Calculated properties

| Crystal | System | Functional | Remark | Result |
|---|---|---|---|---|
| clean Al(111) surface after addition of 4.8 Br/nm² | recoil ejection of AlBr2 from the surface, kick along the outward normal to the group AlBr2 as a whole, which has 1 Al-Al and 1 Al-Br bonds to the surface and whose Al lies 0.98 Å below the highest atom, 0.83 nm² cell at 0 K, one trajectory after a recoil of 4.764 eV, the departing fragment being the kicked atoms with any ligands that hung on them, less any that have broken away | r²SCAN molecular dynamics | - | spin moment integrated in the departing fragment's atomic spheres at 23.44 fs 0.00 Bohr magnetons; spin moment integrated in the departing fragment's atomic spheres at 50.71 fs 0.00 Bohr magnetons; spin moment integrated in the departing fragment's atomic spheres at 77.98 fs 0.00 Bohr magnetons; spin moment integrated in the departing fragment's atomic spheres at 105.25 fs 0.00 Bohr magnetons; spin moment integrated in the departing fragment's atomic spheres at 144.21 fs 0.00 Bohr magnetons; spin moment integrated in the departing fragment's atomic spheres at 194.86 fs 0.00 Bohr magnetons |
| rearranged form of amorphous InGaZnO4 with OH, then modified (added HF: 0.9 per nm²) | recoil ejection of GaF from the surface, kick along the outward normal to the group GaF as a whole, which has 4 Ga-O bonds to the surface and whose Ga lies 1.70 Å below the highest atom, 1.16 nm² cell at 0 K, one trajectory after a recoil of 13.96 eV, the departing fragment being the kicked atoms with any ligands that hung on them, less any that have broken away | r²SCAN molecular dynamics | a learned potential made the glass | spin moment integrated in the departing fragment's atomic spheres at 10.3 fs 0.00 Bohr magnetons; spin moment integrated in the departing fragment's atomic spheres at 19.3 fs 0.00 Bohr magnetons; spin moment integrated in the departing fragment's atomic spheres at 31.3 fs 0.00 Bohr magnetons; spin moment integrated in the departing fragment's atomic spheres at 43.3 fs 0.00 Bohr magnetons; spin moment integrated in the departing fragment's atomic spheres at 58.3 fs 0.00 Bohr magnetons; spin moment integrated in the departing fragment's atomic spheres at 76.3 fs 0.00 Bohr magnetons |
| initially bare α-Al2O3(0001), then modified (O replaced by 2 F: 5.1 per nm²) | recoil ejection of AlF from the surface, kick along the outward normal to the group AlF as a whole with ligands that it shared with its neighbours, which has 2 Al-O, 2 Al-F and 1 F-Al bonds to the surface and whose Al lies 1.70 Å below the highest atom, 1.37 nm² cell at 0 K, one trajectory after a recoil of 16.07 eV, the departing fragment being the kicked atoms with any ligands that hung on them, less any that have broken away | r²SCAN molecular dynamics | - | spin moment integrated in the departing fragment's atomic spheres at 6.69 fs 0.00 Bohr magnetons; spin moment integrated in the departing fragment's atomic spheres at 14.1 fs 0.00 Bohr magnetons; spin moment integrated in the departing fragment's atomic spheres at 24.62 fs 0.00 Bohr magnetons; spin moment integrated in the departing fragment's atomic spheres at 35.84 fs 0.26 Bohr magnetons; spin moment integrated in the departing fragment's atomic spheres at 49.77 fs 0.32 Bohr magnetons; spin moment integrated in the departing fragment's atomic spheres at 63.32 fs 0.30 Bohr magnetons |
| reconstructed clean monoclinic HfO2(001) in which each replaced O then gave way to 2 Cl, at 2.8 per nm² | recoil ejection of HfCl2 from the surface, single trajectory, E_recoil = 11.56 eV, HfCl2 with its bridging ligands kicked collectively along the outward normal, 3 Hf–O + 2 Cl–Hf bonds to the surface, Hf depth 2.27 Å below the top atom, cell area 1.06 nm², 0 K, leaving fragment = kicked atoms + ligands still attached − any lost | r²SCAN molecular dynamics | may be off, as the trajectory didn't conserve energy well | spin moment integrated in the departing fragment's atomic spheres at 20.04 fs 0.00 Bohr magnetons; spin moment integrated in the departing fragment's atomic spheres at 38.04 fs 0.00 Bohr magnetons; spin moment integrated in the departing fragment's atomic spheres at 62.04 fs 0.00 Bohr magnetons; spin moment integrated in the departing fragment's atomic spheres at 92.04 fs 0.00 Bohr magnetons; spin moment integrated in the departing fragment's atomic spheres at 131.04 fs 0.00 Bohr magnetons; spin moment integrated in the departing fragment's atomic spheres at 182.04 fs 0.00 Bohr magnetons |
| clean Cu(111) surface after addition of 13.7 H/nm² | recoil ejection of CuH from the surface, outward-normal kick to the whole CuH group incl. shared ligands, 9 Cu-Cu, 2 Cu-H and 2 H-Cu bonds to the surface, Cu 0.79 Å below the highest atom, 0.66 nm² cell, 0 K, single trajectory at 5.716 eV recoil, departing fragment = kicked atoms plus ligands still attached, minus any that broke away | r²SCAN molecular dynamics | - | spin moment integrated in the departing fragment's atomic spheres at 132.57 fs 0.24 Bohr magnetons; spin moment integrated in the departing fragment's atomic spheres at 180.97 fs 0.32 Bohr magnetons |
| GaN(0001) with θ(Cl) = 3/4 ML, 1 ML being one per top Ga | recoil ejection of Ga from the surface, kick along the outward normal to the Ga atom, which has 3 Ga-N and 2 Ga-Cl bonds to the surface and lies 2.12 Å below the highest atom, 1.05 nm² cell at 0 K, one trajectory after a recoil of 7.093 eV, the departing fragment being the kicked atoms with any ligands that hung on them, less any that have broken away | r²SCAN molecular dynamics | may be off, as the trajectory didn't conserve energy well | spin moment integrated in the departing fragment's atomic spheres at 13.47 fs 0.00 Bohr magnetons; spin moment integrated in the departing fragment's atomic spheres at 25.66 fs 0.00 Bohr magnetons; spin moment integrated in the departing fragment's atomic spheres at 48.11 fs 0.00 Bohr magnetons; spin moment integrated in the departing fragment's atomic spheres at 81.8 fs 0.00 Bohr magnetons; spin moment integrated in the departing fragment's atomic spheres at 123.9 fs 0.00 Bohr magnetons; spin moment integrated in the departing fragment's atomic spheres at 180.04 fs 0.00 Bohr magnetons |
| reconstructed amorphous Si3N4 with NH2 and NH, plus 0.9 HF per nm² | recoil ejection of SiF from the surface, one trajectory at 0 K in a 1.16 nm² cell, SiF recoiling as a unit along the outward normal with 17.08 eV, with 3 Si-N bonds to the surface and Si 2.60 Å under the highest atom, departing fragment: kicked atoms with clinging ligands, less any broken away | r²SCAN molecular dynamics | a learned potential made the glass | spin moment integrated in the departing fragment's atomic spheres at 88.47 fs 0.00 Bohr magnetons; spin moment integrated in the departing fragment's atomic spheres at 113.37 fs 0.00 Bohr magnetons; spin moment integrated in the departing fragment's atomic spheres at 144.12 fs 0.00 Bohr magnetons; spin moment integrated in the departing fragment's atomic spheres at 182.4 fs 0.02 Bohr magnetons |
| α-cristobalite SiO2(101) with 4.9 F per nm², after adding 0.6 HF per nm² | recoil ejection of SiF(OH) from the surface, one trajectory at 0 K in a 1.63 nm² cell, SiF(OH) recoiling as a unit along the outward normal with 17.18 eV, with 2 Si-O bonds to the surface and Si 1.47 Å under the highest atom, departing fragment: kicked atoms with clinging ligands, less any broken away | r²SCAN molecular dynamics | - | spin moment integrated in the departing fragment's atomic spheres at 7.5 fs 0.00 Bohr magnetons; spin moment integrated in the departing fragment's atomic spheres at 16.77 fs 0.00 Bohr magnetons; spin moment integrated in the departing fragment's atomic spheres at 26.88 fs 0.00 Bohr magnetons; spin moment integrated in the departing fragment's atomic spheres at 44.05 fs 0.00 Bohr magnetons; spin moment integrated in the departing fragment's atomic spheres at 74.57 fs 0.00 Bohr magnetons |